crystal  method  remark  E_ads (vs. isolated atom, negative = bound) [eV]
isolated ruthenium adatom on the (110) surface of copper subjected to 3% tensile biaxial strain  r2SCAN+rVV10  this method missed its lab check on metal adatoms; the adatom is metastable, as it's lower once it enters or rearranges the surface  -4.450